{"compound": "Pd₃Au", "space_group": "Cmmm", "system": "at 3 GPa", "method": "EAM (force field)", "volume [Å³/atom]": 15}
{"compound": "TaSi₆C₃Ge₄", "space_group": "R3m", "method": "r2SCAN meta-GGA", "formation energy [eV/atom]": 0.3}